First-principles data

Formula; System; Functional; Remark; Result
amorphous In-Zn oxide (In:Zn = 1:3); "O atom (bonded to 2 In and 3 Zn; 2.65 Å from the defect) at interstitial H (charge +1; as a hydroxyl; nearest metals Zn at 2.5 Å, In at 2.6 Å, Zn at 2.6 Å, Zn at 2.6 Å and Zn at 2.6 Å)"; HSE06 on r²SCAN geometries; "such values missed their lab check; a learned potential made the glass"; C_Q(¹⁷O) -2.04 MHz
H₂S adsorbed on hydroxylated rutile SnO₂(110), with 4.7 terminal OH and 4.7 bridging OH per nm²; adsorbed as the whole molecule, 0.78 per square nanometre; RPBE-D3//r²SCAN+rVV10; "not checked against measurements; depends on the slab's thickness"; adsorbate binding energy E_b (more negative = stronger binding) -0.35 eV